gaseous SiH2(NCMe)⁻, doublet, in loosely held pieces, anion of: (acetonitrile)dihydridosilicon
functional: ωB97X-D3(BJ)
minimum Si-H distance: 1.549 Å
Si–N separation: 6.147 Å

gaseous SiH2(OMe2)⁻, doublet, in loosely held pieces, anion of: (dimethyl ether)dihydridosilicon
functional: ωB97X-D3(BJ)
minimum Si-H distance: 1.547 Å
Si–O separation: 4.572 Å